formula	space group	system	theory	remark	result
tetragonal Nb$_5$W$_4$Co	P4/mmm	-	DFT (r2SCAN)	not the ground state; doubtful	density of states N(E) averaged over approximately E$_F$ ± 0.2 eV 0.716 states/eV per atom; G$_{Hill}$ 69.51 GPa; modulus of elasticity (Hill average) 189.8 GPa; elastic modulus C$_{11}$ 383.0 GPa; elastic modulus C$_{12}$ 170.2 GPa; elastic modulus C$_{13}$ 159.4 GPa
tetragonal Gd$_4$BiSbN$_4$	P4/mmm	-	HISS	-	density of states N(E) averaged over approximately E$_F$ ± 0.2 eV 0.282 states/eV per atom; spin polarization near E$_F$ 46.89 %; largest atomic spin magnetic moment 6.933 μB
monoclinic NiSnBiSb	Pm	-	mBEEF	-	density of states N(E) averaged over approximately E$_F$ ± 0.2 eV 0.509 states/eV per atom
cubic NbMo$_4$Co	F$\bar{4}$3m	on the lattice of NbFe4Co	hybrid DFT (HSE06)	-	density of states N(E) averaged over approximately E$_F$ ± 0.2 eV 0.713 states/eV per atom
tetragonal TiRhCu$_2$	I4/mmm	-1.5% uniaxial strain along [100]	DFT (PBEsol)	-	density of states N(E) averaged over approximately E$_F$ ± 0.2 eV 0.403 states/eV per atom; Fermi-surface average of v$_F$ 3.908 10⁵ m/s; energy difference ΔE with respect to the unstrained lattice 1.154 meV per atom; σ (uniaxial, tension positive) -1.800 GPa
rhombohedral Ag$_2$Zn$_3$Tl$_3$	R32	-	r2SCAN+SOC	-	density of states N(E) averaged over approximately E$_F$ ± 0.2 eV 0.341 states/eV per atom
hexagonal Ni$_2$SnCuIn$_2$	P$\bar{6}$m2	-	TM	-	density of states N(E) averaged over approximately E$_F$ ± 0.2 eV 0.577 states/eV per atom
TaW2S2Se4	P3m1	-	DFT-LDA	-	density of states N(E) averaged over approximately E$_F$ ± 0.2 eV 0.315 states/eV per atom